Computed values

[transition-state theory on rev-vdW-DF2//r2SCAN+rVV10] hydrogen-terminated silicon (110) surface with one H atom on each topmost Si, butanethiol adsorbed, surface cell area 1.25 nm², p = 10 Pa (remark: not checked against measurements): common logarithm of the fraction of sites occupied by the intact molecule at equilibrium at 250 °C, disregarding reactions = -9.4